First-principles data

crystal; method; remark; first moment of the d-projected DOS of top-layer Ru, relative to the Fermi level [eV]
Ru(0001) surface alloy with 25 at.% Si in the outermost layer; DFT-PBEsol; the added element's arrangement is assumed; -1.42